Computed values

We ran DFT (r2SCAN) on a (001)-oriented orthorhombic tungsten semicarbide surface (terminated by C over W) and found that its E_vac − EF is 5.77 eV. Experiment gives W2C (phase not stated) a work function of 4.58 eV (thermionic emission).